Relaxed structures from a DFT study of interstitial O near the interface of Hf0.5Zr0.5O2/SiO2 on Si(001)

They can include metastable forms and reference structures, such as a clean host or a free molecule. Learned potentials proposed many of the starting structures, and made any amorphous part.

A periodic cell (H8Hf34O261Si244Zr32, charge -2), relaxed in HSE06:
579
Lattice="10.8885 10.8885 0 -10.8885 10.8885 0 1.0861 -0.355 38.0228" pbc="T T T"
O -2.563 8.114 0.237
O -8.028 13.612 0.186
O 2.861 13.613 0.184
O -2.562 19.001 0.241
Si -1.417 9.264 0.263
Si -6.852 14.737 0.294
Si 4.037 14.738 0.293
Si -1.417 20.15 0.271
Si 1.601 1.723 0.429
Si 2.016 7.052 0.368
Si -6.775 9.389 0.442
Si 4.117 9.393 0.442
Si 1.602 12.611 0.426
Si 2.014 17.937 0.377
Si -3.678 6.969 0.503
Si -3.679 17.856 0.506
Si -1.704 3.57 0.63
Si -3.379 12.681 0.583
Si 7.511 12.681 0.583
Si -1.705 14.458 0.628
Si 0.252 8.144 1.546
Si -8.054 10.941 1.636
Si 2.836 10.943 1.635
Si 0.252 19.031 1.553
Si 3.029 5.46 1.721
Si -2.399 10.901 1.719
Si 8.489 10.901 1.722
Si -5.211 13.668 1.669
Si 5.678 13.668 1.669
Si 3.031 16.346 1.725
Si -2.573 5.383 1.812
Si -5.246 8.188 1.758
Si 5.643 8.189 1.758
Si -2.573 16.27 1.813
Si 0.107 2.756 1.867
Si 0.107 13.644 1.864
Si -1.094 6.793 3
Si -9.356 9.529 3.006
Si 1.532 9.529 3.003
Si -6.611 12.266 2.988
Si 4.278 12.268 2.99
Si -1.095 17.68 3.003
Si 1.565 4.157 3.073
Si -6.544 6.798 3.134
Si 4.343 6.797 3.131
Si -3.848 9.57 3.053
Si 7.041 9.569 3.055
Si 1.564 15.044 3.074
Si -1.102 1.288 3.201
Si -3.96 4.106 3.167
Si -1.102 12.177 3.199
Si -3.96 14.993 3.167
Si -2.537 2.705 4.443
Si 0.217 5.486 4.444
Si -7.974 8.188 4.393
Si -2.478 8.162 4.375
Si 2.914 8.187 4.389
Si -5.254 10.913 4.39
Si 5.635 10.913 4.391
Si -7.957 13.627 4.384
Si -2.537 13.593 4.442
Si 2.931 13.627 4.386
Si 0.217 16.373 4.447
Si -2.478 19.049 4.377
Si -5.243 5.465 4.544
Si -10.628 10.831 4.502
Si 0.26 10.831 4.499
Si -5.244 16.353 4.541
Si -1.152 4.089 5.776
Si 4.254 4.079 5.808
Si -3.828 6.834 5.808
Si 1.571 6.842 5.783
Si -6.6 9.542 5.765
Si -1.149 9.495 5.8
Si 4.288 9.54 5.764
Si 6.985 12.249 5.786
Si -9.28 12.258 5.791
Si -3.905 12.251 5.785
Si 1.607 12.257 5.791
Si -1.155 14.977 5.776
Si 4.253 14.969 5.811
Si -3.829 17.72 5.807
Si 1.57 17.731 5.786
Si -1.148 20.382 5.802
Si 0.216 2.725 7.135
Si 2.912 5.47 7.139
Si -5.225 8.19 7.141
Si 5.662 8.187 7.14
Si -2.523 10.885 7.116
Si 8.366 10.882 7.118
Si -5.251 13.615 7.145
Si 0.212 13.613 7.134
Si 5.639 13.614 7.144
Si 2.911 16.36 7.142
Si -2.493 5.446 7.166
Si 0.21 8.155 7.168
Si -7.935 10.905 7.165
Si 2.953 10.902 7.162
Si -2.496 16.333 7.168
Si 0.209 19.044 7.172
Si -1.17 1.359 8.478
Si -3.888 4.08 8.498
Si 1.563 4.113 8.492
Si -6.593 6.812 8.495
Si -1.141 6.803 8.538
Si 4.296 6.807 8.495
Si -9.315 9.529 8.504
Si -3.86 9.549 8.503
Si 1.572 9.526 8.5
Si 7.027 9.542 8.503
Si -1.174 12.249 8.48
Si -6.574 12.266 8.53
Si 4.315 12.262 8.525
Si -3.89 14.968 8.503
Si 1.558 15.001 8.491
Si -1.145 17.692 8.54
Si 2.952 2.784 9.843
Si 0.168 10.865 9.829
Si 11.059 10.868 9.835
Si 2.95 13.668 9.834
Si -5.239 5.445 9.861
Si 0.213 5.438 9.888
Si 5.647 5.443 9.868
Si -7.935 8.184 9.867
Si -2.519 8.178 9.873
Si 2.953 8.179 9.862
Si 8.364 8.173 9.882
Si -5.194 10.911 9.876
Si 5.694 10.906 9.872
Si -2.544 13.592 9.862
Si 8.348 13.593 9.855
Si 0.207 16.325 9.89
Si 1.561 1.382 11.08
Si 1.561 12.264 11.072
Si -1.202 4.08 11.195
Si -3.898 6.82 11.211
Si 1.586 6.818 11.22
Si 6.986 6.813 11.225
Si -6.531 9.537 11.211
Si 4.356 9.53 11.203
Si -1.208 14.97 11.202
Si 1.584 17.707 11.217
Si 4.314 4.103 11.28
Si -1.184 9.536 11.265
Si 9.703 9.536 11.265
Si -3.867 12.245 11.299
Si 7.027 12.241 11.286
Si 4.312 14.989 11.263
Si 0.168 2.651 12.441
Si -7.918 10.985 12.413
Si 2.967 10.972 12.403
Si 0.17 13.535 12.431
Si -2.547 5.47 12.56
Si 2.964 5.518 12.613
Si -5.199 8.174 12.636
Si 0.219 8.172 12.577
Si 5.681 8.175 12.641
Si 5.67 13.615 12.648
Si -2.557 16.347 12.583
Si 2.964 16.399 12.6
Si 0.216 19.058 12.576
Si -2.561 10.841 12.702
Si 8.329 10.846 12.701
Si -5.218 13.617 12.675
Si 1.522 4.05 13.709
Si -9.221 9.602 13.732
Si 1.667 9.602 13.741
Si 1.527 14.927 13.697
Si -1.158 6.815 13.927
Si -1.105 12.203 13.924
Si 4.276 12.203 13.929
Si 9.78 12.206 13.936
Si -1.162 17.703 13.932
Si -6.628 6.905 14.041
Si -6.621 12.216 13.959
Si -3.885 15.013 14.041
Si 7.008 15.019 13.992
Si 4.251 6.921 14.061
Si -3.881 9.469 14.162
Si 7.004 9.474 14.156
Si 2.595 2.541 15.095
Si 0.036 5.181 15.078
Si 2.615 13.409 15.065
Si 0.044 16.063 15.061
Si 0.562 0.171 15.163
Si -2.187 2.979 15.167
Si -7.608 8.757 15.193
Si 3.276 8.78 15.222
Si -5.796 10.393 15.231
Si 5.097 10.404 15.231
Si 0.558 11.064 15.164
Si -2.168 13.845 15.186
Si -5.035 5.746 15.318
Si 5.842 5.767 15.347
Si -2.641 7.826 15.48
Si 8.243 7.842 15.479
O 1.55 1.392 15.587
O -1.069 4.087 15.635
O 1.558 12.279 15.582
O -1.049 14.963 15.643
O -3.832 6.754 15.753
O 7.059 6.765 15.772
H 0.836 16.684 16.142
H 0.799 5.789 16.188
O 2.937 3.385 16.433
O 3.023 14.227 16.399
O -2.714 13.069 16.51
O 8.091 13.136 16.476
O 0.32 10.245 16.56
H -5.519 10.801 16.637
H 5.379 10.834 16.629
O 2.494 19.486 16.645
O 0.345 21.114 16.554
O 2.494 8.662 16.683
O 5.14 16.241 16.718
O 5.103 5.421 16.752
O -1.964 18.99 16.95
O -1.959 8.049 16.955
Si 1.289 9.365 17.547
Si 1.32 20.221 17.52
O -4.431 14.435 17.843
Si 2.533 3.395 18.008
Si -3.045 13.614 18.004
Si 7.838 13.592 18.014
Si 2.559 14.28 17.953
O 6.441 14.413 18.004
O -0.851 16.811 17.963
Si 5.3 4.632 18.149
O -0.843 5.908 18.102
O 1.042 14.883 18.066
O 1.04 4.01 18.23
Si -1.094 7.498 18.236
O 0.344 8.243 18.213
Si 5.295 15.535 18.162
Si -1.085 18.397 18.2
O 0.36 19.123 18.206
O -1.69 3.465 18.467
O -8.266 12.773 18.538
O 2.623 12.792 18.541
O -1.689 14.39 18.469
O 3.816 4.181 18.644
O -8.826 10.22 18.641
O 3.791 15.108 18.624
Si -0.408 15.399 18.646
O 1.969 10.269 18.694
Si -0.443 4.482 18.799
O 7.505 12.287 18.86
O -3.451 12.419 18.976
O 5.934 5.517 19.336
O -5.009 5.624 19.306
Si -8.837 11.609 19.49
Si 2.058 11.66 19.535
O -1.883 7.804 19.633
O -1.841 18.625 19.628
O 0.505 1.101 19.788
O 0.546 12.133 19.908
O -4.268 10.12 19.969
O 6.616 10.058 19.953
Si 7.496 11.414 20.215
O -0.2 15.638 20.212
Si -3.387 11.46 20.268
O -0.351 4.642 20.377
O 9.072 11.048 20.448
O -1.793 11.158 20.442
Si -4.563 5.26 20.834
O -7.988 11.509 20.846
O 2.951 11.527 20.856
Si -4.54 16.062 20.873
Si 10.372 11.802 21.009
O -3.147 4.56 21.068
Si -0.531 11.921 21.071
O -3.089 15.422 21.134
Si -1.698 7.998 21.243
Si -1.667 18.869 21.234
Hf -4.916 8.837 21.312
Hf 6.004 8.801 21.324
O 5.232 15.108 21.449
O 6.321 6.645 21.55
O -4.546 6.733 21.52
O 6.987 12.199 21.508
O -5.642 15.032 21.503
O -0.504 8.935 21.611
O -3.839 12.141 21.648
O -0.498 19.818 21.611
O 3.277 5.795 21.734
O 3.229 16.7 21.706
O -0.857 2.307 21.798
O -6.761 8.273 21.899
O 4.152 8.277 21.92
O -0.878 13.31 21.89
Zr -1.178 15.368 21.858
Zr -1.394 4.314 22.019
O 7.863 8.516 22.01
O -3.037 8.634 22.031
O -1.634 6.597 22.08
O -1.55 17.464 22.087
O 2.787 3.201 22.201
O 1.571 7.711 22.208
O 2.825 14.094 22.195
Si 3.861 15.311 22.232
O 1.536 18.598 22.239
O 0.219 0.246 22.294
Si 3.861 4.387 22.273
Si 3.043 7.223 22.434
O 0.097 11.179 22.365
Si 3.01 18.121 22.425
O 5.594 10.222 22.647
O -5.429 10.262 22.619
Hf -7.882 11.97 22.773
Hf 3.145 11.998 22.786
Zr 0.727 9.276 23.134
O 0.265 4.799 23.216
O 2.62 10.018 23.246
O 0.384 15.673 23.193
Zr 0.676 20.152 23.192
O -8.284 9.99 23.289
Zr -3.315 6.798 23.404
Zr -3.307 17.55 23.369
Hf -4.344 11.791 23.542
Hf 6.876 11.753 23.466
O -6.089 12.797 23.58
O 4.849 12.803 23.592
O 1.471 1.841 23.704
O 1.562 12.744 23.723
O 8.437 13.6 23.677
O -4.47 5.146 23.814
O 8.648 11.069 23.775
Hf -0.673 1.445 23.866
O 3.809 4.594 23.922
O 3.827 15.535 23.885
O -4.438 15.925 23.88
O -2.102 5.172 24.049
Hf -0.463 12.472 23.974
O -2.492 12.897 24.034
O -2.042 15.772 23.973
O 3.366 7.236 24.098
O 5.894 7.635 24.116
O -5.041 7.706 24.134
O 3.346 18.134 24.093
Hf 1.725 3.816 24.189
Zr -6.476 9.265 24.183
Zr 4.469 9.272 24.172
Hf 1.862 14.73 24.231
O 0.622 7.931 24.718
Zr -0.446 6.157 24.752
O -2.147 7.644 24.848
O 10.968 10.642 24.844
O -0.238 10.689 24.804
Zr -0.453 16.914 24.787
O -2.151 18.327 24.83
O 0.579 18.717 24.756
O -4.677 10.238 24.947
Hf 5.021 5.952 25.035
O 6.082 10.25 25.047
Zr 7.494 14.711 25.048
Hf 5.014 16.872 25.026
O 3.61 11.234 25.119
Zr -3.398 14.538 25.081
O -7.23 11.236 25.165
O 0.054 3.036 25.3
O 0.12 13.972 25.315
O 6.743 12.678 25.435
O 1.365 5.534 25.469
O -4.359 12.645 25.524
O 1.396 16.373 25.511
Zr 4.618 13.083 25.631
Zr -6.405 13.131 25.72
O 2.652 3.036 25.915
O 2.748 13.883 25.915
O -5.327 14.947 26.009
O 5.549 14.962 25.97
Hf 2.162 7.364 26.072
O -7.19 8.795 26.092
O 3.705 8.8 26.087
Hf 2.142 18.23 26.086
O -4.149 6.291 26.338
O 6.702 6.305 26.387
O 8.72 9.727 26.534
O -1.106 6.075 26.635
O 3.752 6.074 26.576
O -2.269 9.839 26.609
O 3.761 16.973 26.584
Zr 6.966 10.695 26.729
O -1.093 16.895 26.667
Hf 8.331 7.601 26.834
Hf -2.582 7.657 26.832
Hf -0.335 10.476 26.843
Hf 10.603 10.473 26.795
Zr -4.069 10.696 26.805
O 1.285 9.159 26.95
O -2.923 3.801 27.009
Zr -7.847 10.501 27.002
Zr 3.074 10.532 26.953
O 1.474 11.694 26.981
O -2.91 14.664 26.979
O 1.303 20.021 26.984
O 1.502 0.823 27.054
O -0.934 12.392 27.135
O 9.923 12.36 27.123
Hf 0.894 2.75 27.151
Hf 0.954 13.629 27.195
O 4.763 11.851 27.341
O -6.176 11.854 27.393
O -4.367 8.853 27.618
O 6.616 8.877 27.631
Zr -4.378 4.965 27.947
Zr -4.394 15.863 27.954
O 1.87 6.887 28.106
O -0.92 7.981 28.089
O 1.873 17.754 28.122
O -0.912 18.799 28.128
O -3.624 12.087 28.221
O 7.272 12.071 28.221
O -0.504 3.96 28.25
O -0.484 14.832 28.273
O 2.232 3.784 28.377
Hf 8.865 13.435 28.437
O 2.261 14.665 28.388
Hf -2.004 13.434 28.452
Zr 3.347 5.493 28.551
O -2.857 6.22 28.608
O -5.99 14.62 28.558
O 4.915 14.631 28.553
Zr 3.371 16.379 28.557
O -2.854 17.071 28.618
Hf -0.924 5.911 28.772
Hf -0.916 16.774 28.821
O -5.689 6.467 28.915
O 5.196 6.464 28.903
O 10.632 10.335 28.941
O -0.266 10.364 28.946
Zr 0.836 8.552 29.045
O -8.092 9.692 28.99
O 2.785 9.707 28.962
Zr 0.825 19.42 29.067
Zr -5.294 12.821 29.245
Zr 5.599 12.807 29.212
Hf 5.799 8.39 29.426
O 0.871 1.91 29.504
Hf -5.11 8.377 29.455
O 0.905 12.789 29.474
O -3.597 14.377 29.488
O 7.286 14.377 29.485
O -5.484 10.503 29.697
O 5.402 10.495 29.69
O 3.734 12.408 29.939
O -7.161 12.416 29.961
O 0.16 6.972 30.189
O 0.179 17.835 30.226
Hf 2.343 2.985 30.262
O -1.652 12.772 30.347
O 9.212 12.763 30.339
Hf 2.366 13.869 30.275
O 2.877 5.126 30.444
O -3.506 8.25 30.46
O 7.38 8.239 30.464
O 2.892 16.005 30.453
Hf -7.267 10.393 30.606
Hf 3.619 10.382 30.583
Zr 10.864 11.386 30.647
Zr -0.004 11.399 30.659
O -1.339 4.65 30.844
O -1.334 15.544 30.853
O -6.43 8.519 31.009
O 4.458 8.512 30.985
O 0.905 9.384 30.974
O 0.894 20.258 30.989
O -5.039 13.399 31.335
O 5.85 13.39 31.324
Zr -2.97 14.144 31.473
Zr 7.917 14.136 31.463
O 1.978 0.849 31.694
O 1.986 11.757 31.689
O 1.073 3.706 31.755
O 1.075 14.588 31.751
Si -3.168 8.444 32.02
Si 7.717 8.443 32.023
O 3.515 3.404 32.135
Si -0.3 4.507 32.054
O 3.521 14.283 32.145
Si -0.293 15.393 32.062
O -3.796 4.952 32.18
Hf 0.277 7.876 32.2
O -3.793 15.843 32.187
Hf 0.274 18.759 32.217
O 2.411 7.232 32.331
O -1.708 7.892 32.288
O 2.415 18.117 32.347
O -1.713 18.776 32.297
O -3.416 9.988 32.409
O 7.467 9.987 32.409
O -0.999 11.029 32.387
O 9.882 11.026 32.387
Zr 2.517 5.201 32.533
Zr 2.525 16.086 32.541
Si -6.059 13.506 32.597
Si 4.844 13.499 32.594
O 0.346 5.834 32.698
O -3.071 12.63 32.744
O 0.353 16.712 32.72
O -7.649 9.857 32.809
O 3.236 9.858 32.788
O 7.813 12.631 32.75
O -4.354 7.621 32.859
O 6.528 7.623 32.862
O 4.76 5.979 33.048
Hf -6.81 7.974 33.033
Hf 4.081 7.975 33.01
Si -2.471 11.166 33.019
Si 8.412 11.167 33.02
O -6.627 12.036 33.003
O 4.274 12.031 33.007
Si -8.131 11.376 33.083
Si 2.769 11.378 33.075
O 4.763 16.869 33.055
O -1.075 3.606 33.196
Si -4.481 5.971 33.186
Si 6.403 5.974 33.19
O -1.076 14.487 33.194
O -5.462 14.22 33.943
O 5.434 14.217 33.942
O 0.314 8.717 34.015
O 0.316 19.605 34.029
O 1.936 0.796 34.407
O 1.943 11.684 34.399
O 2.449 5.245 34.502
O 2.456 16.127 34.51
O -3.675 5.862 34.607
O -2.622 10.975 34.646
O 8.263 10.973 34.647
O -3.679 16.752 34.61
Si -0.877 3.45 34.837
Si -0.877 14.336 34.838
O 3.443 7.659 34.896
O 3.441 18.542 34.915
O 0.642 2.895 35.213
O 0.643 13.779 35.209
O -1.239 4.914 35.413
O -1.602 7.467 35.358
Si -0.111 8.149 35.445
O -2.063 13.403 35.378
O 8.827 13.403 35.377
O -1.241 15.801 35.409
O -1.603 18.354 35.365
Si 1.971 1.954 35.543
O 3.497 2.542 35.454
Si 2.476 6.502 35.513
Si 1.975 12.84 35.538
O 3.5 13.431 35.451
Si -5.77 13.696 35.463
Si 5.122 13.696 35.461
Si 2.473 17.381 35.524
Si -0.11 19.033 35.455
Si -2.384 6.069 35.571
O -4.67 12.486 35.619
O 6.22 12.486 35.624
Si -2.385 16.956 35.573
Si -3.062 12.151 35.653
Si 7.828 12.151 35.653
O 0.972 7.019 35.842
O 0.968 17.897 35.848
O -0.078 9.23 36.698
O -5.448 14.692 36.722
O 5.441 14.694 36.721
O -0.074 20.114 36.707
O 1.889 1.252 37.008
O 2.905 5.926 36.981
O 1.892 12.139 37.003
O 2.899 16.805 36.993
O -3.014 6.013 37.073
O -3.013 16.897 37.076
O -2.738 11.69 37.163
O 8.155 11.691 37.163
H -0.131 3.646 37.33
H -5.042 9.608 37.257
H 5.852 9.613 37.258
H -0.131 14.534 37.328
O -6.776 7.907 38.002
O 4.115 7.912 38
